silicon with an amorphous Be0.7Nb0.3O1.45 overlayer | r²SCAN (remark: a learned potential made the glass; this method failed its lab check) | insulator density: 3.226 g cm⁻³ | insulator ε_∞: 3.218
amorphous Sc0.6Tm0.4O1.09N0.27 on GaN | r²SCAN (remark: a learned potential made the glass) | insulator density: 6.114 g cm⁻³ | insulator ε_∞: 4.643
germanium with an amorphous tantalum pentoxide overlayer | r²SCAN (remark: a learned potential made the glass; this method failed its lab check) | insulator density: 6.855 g cm⁻³ | insulator ε_∞: 3.909
4H-SiC with an amorphous Zr0.8La0.2O1.9 overlayer | r²SCAN (remark: a learned potential made the glass) | insulator density: 5.464 g cm⁻³ | insulator ε_∞: 4.407
single-layer molybdenum diselenide with an amorphous AlHoO3 overlayer | r²SCAN (remark: a learned potential made the glass; this method failed its lab check) | insulator density: 6.046 g cm⁻³ | insulator ε_∞: 3.225
gallium nitride with an amorphous Al0.6La0.4O0.91N0.39 overlayer | r²SCAN (remark: a learned potential made the glass) | insulator density: 4.478 g cm⁻³ | insulator ε_∞: 3.876
gallium nitride with an amorphous La0.7Al0.3O1.5 overlayer | r²SCAN (remark: a learned potential made the glass) | insulator density: 5.406 g cm⁻³ | insulator ε_∞: 3.782
silicon with an amorphous La0.5Si0.5O1.5N0.17 overlayer | r²SCAN (remark: a learned potential made the glass; this method failed its lab check) | insulator density: 4.542 g cm⁻³ | insulator ε_∞: 3.341